Ag4Cu, slab model of the (001) surface, t_film ≈ 9 Å, surface ∥ parent {111}_cubic, outermost Ag → Au; hybrid DFT (HSE06); density of states within about 0.2 eV of the Fermi level 0.243 states/eV per atom
Nb4Mo3Cr (P4/mmm), V substituting for Nb (8-fold site), 1 in 16; DFT (PBEsol); density of states within about 0.4 eV of the Fermi level 0.784 states/eV per atom
Hf6RuGa2 (P-62m), Ge substituting for Ga, 1 in 6; hybrid DFT (HSE06); substitution energy -0.64 eV
LuZnSn2 (100) surface (P4/nmm, #129), thickness t = 4.3 Å; DFT (LDA) (remark: doubtful); density of states within about 0.2 eV of the Fermi level 0.568 states/eV per atom
BaSrMgPd (R3m); DFT (PBEsol) (remark: doubtful); mean Fermi velocity 3.196 10⁵ m/s
Pd8In2Bi (Cmmm, #65), cadmium substitutional on indium, 1-in-6 replacement; rev-vdW-DF2 (remark: doubtful: it includes the strain energy of another functional's geometry); substitution energy 0.73 eV
MgPt2Ga (P63/mmc, #194); hybrid DFT (HSE06) (remark: doubtful: it includes the strain energy of another functional's geometry); formation energy -0.83 eV/atom
In3AlPAs3 (Pmm2, #25); DFT (r2SCAN); calculated widest gap near the Fermi level 0.748 eV; calculated gap between filled and empty levels 0.748 eV